Simulation summary

InxAl1−xN (x = 0.25)–AlxGa1−xN (x = 0.3125) heterointerface on a (0001) GaN substrate; HSE06 with spin–orbit coupling (remark: this method failed a lab check: barrier for holes); hole barrier from the first layer into the second: -0.084 eV
GaN–InxGa1−xN (x = 0.1875) heterointerface on a (10−10) GaN substrate; HSE06 with spin–orbit coupling (remark: this method failed a lab check: barrier for holes); hole barrier from the first layer into the second: -0.167 eV
InxAl1−xN (x = 0.375)–InxAl1−xN (x = 0.25) heterointerface on a (0001) ZnO substrate; HSE06 with spin–orbit coupling (remark: this method failed a lab check: barrier for holes); hole barrier from the first layer into the second: 0.181 eV
InxGa1−xN (x = 0.1875)–In0.125Al0.25Ga0.625N heterointerface on a (0001) GaN substrate; HSE06 with spin–orbit coupling (remark: this method failed a lab check: barrier for holes); hole barrier from the first layer into the second: 0.255 eV
GaN/In0.25Al0.625Ga0.125N on GaN(0001); HSE06 with spin–orbit coupling (remark: this method failed a lab check: barrier for holes); hole barrier from the first layer into the second: 0.229 eV
GaN/In0.1875Ga0.8125N on ZnO(10−10); HSE06 with spin–orbit coupling (remark: this method failed a lab check: barrier for holes); hole barrier from the first layer into the second: -0.056 eV
AlxGa1−xN (x = 0.5625)–InxAl1−xN (x = 0.1875) heterointerface on a (10−10) In0.125Al0.875N substrate; HSE06 with spin–orbit coupling (remark: this method failed a lab check: barrier for holes); hole barrier from the first layer into the second: -0.029 eV
GaN/In0.3125Al0.4375Ga0.25N on ZnO(0001); HSE06 with spin–orbit coupling (remark: this method failed a lab check: barrier for holes); hole barrier from the first layer into the second: 0.097 eV